r2SCAN predicts that Y3Ni4Ge4 (yttrium nickel germanide) (space group #71) has a DOS at the Fermi level of 0.53 per eV per atom.
r2SCAN+rVV10 predicts that Tl2Sn3Te4 (thallium tin telluride) (space group #12) has a DOS at the Fermi level of 0.018 per eV per atom.
r2SCAN predicts that the V-Mn-Ir compound VMnIr2 (space group #25) has a DOS at the Fermi level of 0.66 per eV per atom.
r2SCAN predicts that AgSnIrS3 (silver tin iridium sulfide) (space group #63) has a DOS at the Fermi level of 0.058 per eV per atom.
r2SCAN predicts that TiMoGaC (titanium molybdenum gallium carbide) (space group #187) has a DOS at the Fermi level of 0.48 per eV per atom.
r2SCAN predicts that the Ta-Pt-Ga compound TaPt9Ga2 (space group #123) has a DOS at the Fermi level of 0.40 per eV per atom.
r2SCAN+U+rVV10 gives CsRb2Cu2Cl6 (space group C2/m) a DOS at the Fermi level of 0.51 per eV per atom.
r2SCAN gives LaZrS3 (lanthanum zirconium sulfide) (space group #63) a DOS at the Fermi level of 0.29 per eV per atom.
r2SCAN gives YScS2 (yttrium scandium sulfide) (space group #166) a DOS at the Fermi level of 0.49 per eV per atom.
r2SCAN gives Ca5PtAu4 (space group P4/mmm) a DOS at the Fermi level of 0.54 per eV per atom.
r2SCAN gives the La-Mg-Zn-In compound La2MgZn3In4 (space group #115) a DOS at the Fermi level of 0.30 per eV per atom.
r2SCAN predicts that the Ca-Ir-Al compound Ca2Ir3Al9 (space group #15) has a DOS at the Fermi level of 0.34 per eV per atom.
r2SCAN predicts that the Mn-Ga compound MnGa (space group #141) has a DOS at the Fermi level of 0.30 per eV per atom.
r2SCAN+rVV10 gives Ta4MoS10 (tantalum molybdenum sulfide) (space group #8) a DOS at the Fermi level of 0.23 per eV per atom.
r2SCAN+rVV10 predicts that Ta2CSb2 (space group #166) has a DOS at the Fermi level of 0.42 per eV per atom.
r2SCAN+rVV10 predicts that La4GeSeS2 (space group #10) has a DOS at the Fermi level of 0.37 per eV per atom.
r2SCAN predicts that the Cs-Mg-Sn compound Cs2Mg5Sn3 (space group #139) has a DOS at the Fermi level of 0.29 per eV per atom.
r2SCAN gives AuBe5-type UPt5 a DOS at the Fermi level of 0.63 per eV per atom.
r2SCAN gives TiCuSn2 (space group P4/nmm) a DOS at the Fermi level of 0.66 per eV per atom.
r2SCAN predicts that the Zr-Rh-Cd compound Zr2Rh3Cd (space group #164) has a DOS at the Fermi level of 0.76 per eV per atom.
r2SCAN gives the Y-Sc-Pt-Ag compound YScPtAg (space group #99) a DOS at the Fermi level of 0.76 per eV per atom.
r2SCAN predicts that the Fe-Ir compound Fe3Ir (space group #194) has a DOS at the Fermi level of 0.75 per eV per atom.
r2SCAN predicts that Ni2PtS4 (space group Imma) has a DOS at the Fermi level of 0.34 per eV per atom.
r2SCAN gives CeCrP2N6 (space group #15) a DOS at the Fermi level of 0.20 per eV per atom.
r2SCAN gives the Sr-Ag-Ga compound Sr8AgGa2 (space group #8) a DOS at the Fermi level of 0.71 per eV per atom.
r2SCAN predicts that the Sc-Bi compound Sc2Bi (space group #129) has a DOS at the Fermi level of 0.64 per eV per atom.
r2SCAN+U gives MnNbO4 (manganese niobium oxide) (space group #119) a DOS at the Fermi level of 0.026 per eV per atom.
r2SCAN gives Zr4AgC3 (zirconium silver carbide) (space group #194) a DOS at the Fermi level of 0.41 per eV per atom.
r2SCAN predicts that the Ta-Rh-Zn compound TaRh2Zn (space group #139) has a DOS at the Fermi level of 0.28 per eV per atom.
r2SCAN gives PaTcO5 (protactinium technetium oxide) (space group #15) a DOS at the Fermi level of 0.29 per eV per atom.
r2SCAN predicts that the Y-Ti-Pt-In compound YTi2Pt2In3 (space group #38) has a DOS at the Fermi level of 0.39 per eV per atom.
r2SCAN gives the Mg-Ag-Al compound MgAg12Al3 (space group #123) a DOS at the Fermi level of 0.28 per eV per atom.